With PET-MAD-S 1.6 (machine-learned potential), we obtain for Al5As8Ga3 (P3m1) (biaxially strained by +2.4% in the (11-20) plane) a strain energy per atom of 11.57 meV atom⁻¹ and an average in-plane stress (tensile positive) of 3.304 GPa.